Computed values

Calculations on the initial uptake of bis(ethylbenzene)molybdenum after the inhibitor acetic acid (100 Pa; a layer with a one-molecule gap in each cell wherever it stays) on bare TiN(100) versus amorphous Al2O3 with 7.2 OH per nm² (precursor gas at 10 Pa) with transition-state theory on r2SCAN+rVV10 (no better than guessing on published processes) (remark: this method missed its lab check on sticking probabilities; first steps on ideal surfaces, not a film's selectivity; one patch of a glass that a learned potential made; the slab has a lower form; this approach missed its lab check on selectivity; uptake on Al2O3 is rough; uptake on TiN(100) is rough) yield an orders of magnitude in uptake-rate ratio, TiN(100) over Al2O3, at 150 °C of -10.2, an orders of magnitude in uptake-rate ratio, TiN(100) over Al2O3, at 250 °C of -8.4 and an orders of magnitude in uptake-rate ratio, TiN(100) over Al2O3, at 350 °C of -7.2.
With r²SCAN, we obtain for C on Al's site in YAl3N4 [Cm] (an ordered alloy, on the 2a site with 4 N neighbours at a mean 1.96 Å) a closest carbon–nitrogen distance, charge state +1 of 1.36 Å, a distance of the C atom from the lattice site, charge +1 of 0.87 Å, a closest carbon–nitrogen distance, charge state -1 of 1.36 Å and a distance of the C atom from the lattice site, charge -1 of 1.20 Å.
With LAK on r2SCAN geometries, we obtain for a Ga atom (bonded to 4 O; 3.34 Å from the defect) at an O vacancy (charge +2; the missing O was bonded to 1 In and 2 Ga; nearest metals In at 1.8 Å, Ga at 2.1 Å, Ga at 2.9 Å, Zn at 3.2 Å and Ga at 3.3 Å) in amorphous oxide with a metal composition of In:Ga:Zn = 1:2:1 (remark: such values missed their lab check; a learned potential made the glass) a ⁷¹Ga quadrupole coupling C_Q (eQV_zz/h) of 26.9 MHz.
With r2SCAN on r2SCAN+rVV10 geometries, we obtain for reacted Ta(NMe2)5 (split into C6H18N3Ta (on Si) and 2 × C2H6N (on Si)) on bare Si(100), with buckled dimers (p(2×2)) (coverage 0.85 per nm²) (remark: other products may be lower) a vacuum level (VL) shift due to the adsorbate, referenced to the adsorbate-free surface of -2.32 eV.
Calculations on a 6-atom Pd cluster on monolayer MoS2 (lowest form found, unreacted with the surface) with PBEsol (remark: the same calculation in r2SCAN+rVV10 missed its lab check) yield a cluster binding energy per atom vs. separated adatoms on the surface (positive = bound) of 0.26 eV, an E_detach (one atom to an isolated adatom) of 0.38 eV, a ΔE per atom relative to bulk metal of 1.40 eV, a binding energy per atom relative to free atoms (positive = bound) of 3.04 eV, an energy to split into supported clusters of 4 and 2 atoms of 0.58 eV and an energy to split into supported clusters of 3 and 3 atoms of 0.58 eV.
With HSE06 on r2SCAN geometries, we obtain for an O atom (bonded to 3 In and 1 Ga; 3.34 Å from the defect) at an O vacancy holding one H (charge +1; as H on metal; the missing O was bonded to 2 In and 1 Ga; nearest metals Ga at 1.9 Å, In at 2.3 Å, In at 2.6 Å, Zn at 2.8 Å and In at 3.1 Å) in non-crystalline InGaZnO4 formed by cooling at 270 kelvin per picosecond (remark: such values missed their lab check; a learned potential made the glass) a ¹⁷O C_Q of 1.98 MHz.
Calculations on the gas-phase reaction SnH3(OEt) → SnH3(OH) + C2H4 with transition-state theory on PBE0-D3(BJ) (remark: not checked against measurements) yield a log10[k∞(200 °C)/s⁻¹] of -13.8, a log10[k∞(300 °C)/s⁻¹] of -8.9 and a log10[k∞(400 °C)/s⁻¹] of -5.5.
With unimolecular rate theory on r2SCAN-D4//PBE0-D3(BJ), we obtain for gaseous CH3NH2 (10 Pa in 100 Pa of N2) (remark: the same calculation in ωB97M-V missed its lab check on main-group rates) a log k upper limit (base 10, k in s⁻¹) for total one-step unimolecular decomposition at 100 °C of -29.0, a log k upper limit (base 10, k in s⁻¹) for total one-step unimolecular decomposition at 200 °C of -19.8, a log k upper limit (base 10, k in s⁻¹) for total one-step unimolecular decomposition at 300 °C of -13.9, a log k upper limit (base 10, k in s⁻¹) for total one-step unimolecular decomposition at 400 °C of -9.8 and a lower bound on decomposition temperature T_dec, defined by a total one-step unimolecular rate of 0.01 s⁻¹ of 745 °C.
Calculations on the gas-phase ligand-exchange TS for ZrCl4 + Zn(C2H5)2 → Zr(C2H5)Cl3 + Zn(C2H5)Cl (reaction path with spin multiplicity 1) with ωB97X-D3(BJ) yield an imag. freq. (abs. value) of 26 1/cm, a d(Zr–H) of the additional bond between the reactants of 2.30 Å, a MBO(Zr–H) for the additional bond between reactants 1 and 2 of 0.13 and a total Hirshfeld charge of the reactant 1 fragment of -0.12 e.
With r2SCAN on HSE06 geometries, we obtain for the Mg_Si–As_Si center in α-quartz SiO2 (charge 0, spin 1/2, about C1 symmetry, nucleus: Si with 4 O at 1.61 to 1.63 Å, 3.77 Å from the atom with the most spin) (remark: HSE06, which gave the structure, may spread the hole too far) a N↑ − N↓ in the atom's Voronoi cell of -0.001 electrons.
Calculations on gaseous Cu(OEt) with PBE0-D3(BJ) yield a permanent dipole moment of 3.31 D, an E(HOMO) of -6.33 eV, a calculated HOMO/LUMO gap, ΔE_H-L of 3.77 eV, a ZPVE of 181.3 kJ/mol, a standard-state entropy at 298 K of 320 J/(mol K) and a strongest infrared absorption peak, harmonic wavenumber of 2959 1/cm.
With r2SCAN ΔSCF on r2SCAN+rVV10 geometries, we obtain for a surface Al atom (bonded to 3 O, and to O of the adsorbate; 0.2 Å below the adsorbate-free surface's top heavy atom) beside adsorbed atomic O on pristine am-Al2O3 surface (adsorbed at an areal density of 0.90/nm²) (remark: one small patch, and a learned potential made the glass) a XPS chemical shift of Al 2p3/2 from the substrate component of -0.15 eV, an initial-state component of the Al 2p3/2 binding energy shift with respect to the substrate line of -0.65 eV and a final-state contribution to the Al 2p3/2 core-level shift relative to the substrate peak of 0.50 eV.
Calculations on the reaction Hf(PEt3)* + 4 F* → Hf vacancy + HfF4(PEt3)(g) at a top Hf atom (originally bonded to 6 F) on HfF4(100) surface (A = 1.52 nm² per surface cell) with r2SCAN+rVV10 (remark: not checked against measurements) yield a desorption energy of the etching product of 4.63 eV.
With r²SCAN, we obtain for a free-standing 1.82 nm thick (100) film of Ta [Im-3m] (11 atomic layers) an electronic density of states at the Fermi energy, N(E_F) of 1.11 states/(eV atom).
Calculations on the P + Sn system (two neutral atoms in free space) (for the lowest-energy unrestricted determinant found) with scalar-relativistic r2SCAN yield an expectation value of S² at a separation of 0.6 Å of 0.75, an expectation value of S² at a separation of 0.7 Å of 0.75, an expectation value of S² at a separation of 0.8 Å of 0.75, an expectation value of S² at a separation of 0.9 Å of 0.75, an expectation value of S² at a separation of 1 Å of 0.76 and an expectation value of S² at a separation of 1.1 Å of 0.76.
With PBE0-D3(BJ)//ωB97X-D3(BJ), we obtain for the dissociation of an isolated ZrH2Cl2 molecule into ZrHCl2 and H⁻ upon capture of a free electron (remark: not checked against measurements) a thermochemical threshold E_th(0 K) of 2.29 eV.
Calculations on the gas-phase dissociation SiMe2(NH2)2⁺ → SiMe2(NH2) + NH2⁺ with ωB97M-V//ωB97X-D3(BJ) (remark: not checked against measurements) yield a dissociation energy at 0 K of 7.38 eV.
With RPBE at r2SCAN's lattice, we obtain for the F_N–B_Ga center in wurtzite GaN (charge state +2, Cs symmetry) an average distance between the defect B atom and 3 neighboring N atoms of 1.524 Å and an average distance between the defect F atom and 3 neighboring Ga atoms of 2.110 Å.
With r2SCAN+rVV10 on r2SCAN geometries, we obtain for interstitial Li in a-SiCN:H with 21 at.% H (net charge 0, mean of per-cell minimum-energy sites) (remark: not checked against measurements; the glass is a bond-switching model; the guest binds to a flaw of the glass in some cells; the glass settled further in some cells; charge or spin leaves the guest in some cells) a dissolution energy relative to bulk Li of -1.27 eV and a dissolution energy with respect to a free Li atom of -2.89 eV.
Calculations on the Σ27 (115)[1-10] symmetric tilt grain boundary in rock-salt HfN with PBEsol (remark: not checked against measurements) yield an excess energy of the grain boundary per unit area of 2.155 J/m².
Calculations on the V + Ba system (two neutral atoms in free space) (for the lowest-energy unrestricted determinant found) with scalar-relativistic r2SCAN yield a number of spin-up minus spin-down electrons with the atoms 1.3 Å apart of 3, a number of spin-up minus spin-down electrons with the atoms 1.4 Å apart of 3, a number of spin-up minus spin-down electrons with the atoms 1.5 Å apart of 3, a number of spin-up minus spin-down electrons with the atoms 1.6 Å apart of 3, a number of spin-up minus spin-down electrons with the atoms 1.8 Å apart of 5 and a number of spin-up minus spin-down electrons with the atoms 2 Å apart of 5.
With r2SCAN with HSE06 band edges, we obtain for interstitial W in monoclinic ZrO2 [P21/c] (remark: a lower state may be missing; an unsure finite-size correction) a ZPL (e⁻ capture at q = +4) of 2.83 eV, a relaxation energy for electron capture in charge state +4 of 1.12 eV, an average vibrational quantum for electron capture by a centre of charge +4 of 66 meV, a configuration-coordinate crossing-point barrier for electron capture by the +4 charge state of 0.65 eV and an emission bandwidth at 300 K for electron capture by a center of charge +4 of 0.69 eV.
Calculations on the Mn + Bi system (two neutral atoms in free space) (lowest-energy state found, zero impact parameter, as a function of c.m. collision energy) with scalar-relativistic Hartree-Fock (remark: not checked against measurements; lacks spin-orbit coupling, which matters here) yield a distance of closest approach at 1 eV of 2.387 Å, a distance of closest approach at 3 eV of 2.139 Å, a distance of closest approach at 10 eV of 1.811 Å, a distance of closest approach at 30 eV of 1.501 Å, a distance of closest approach at 100 eV of 1.188 Å and a distance of closest approach at 300 eV of 0.911 Å.
Calculations on gaseous GeO2 (name: germanium dioxide) with ωB97M-V//ωB97X-D3(BJ) yield an O 2p component of the MO emptied upon vertical ionization of 98 % and a √⟨r²⟩ of the orbital emptied upon vertical ionization of 1.8 Å.